First-principles data

Formula, Space group, System, Theory, Remark, "Sc-rich equilibrium activation enthalpy of diffusion via V_Sc, with its most stable site as the zero of energy [eV]", "Activation energy for Al-vacancy-mediated diffusion at equilibrium under Sc-rich conditions, referenced to the most stable site [eV]", "Activation energy for Sc-vacancy-mediated diffusion at equilibrium under Al-rich conditions, referenced to the most stable site [eV]", "Al-rich equilibrium activation enthalpy of diffusion via V_Al, with its most stable site as the zero of energy [eV]"
AlSc, Pm-3m, "Cr in solid solution, rich limits set by the pure elements or spontaneous vacancies, ignoring other compounds", r²SCAN, this method missed its lab check; this route is in doubt, 3.98, 3.29, 1.83, 5.07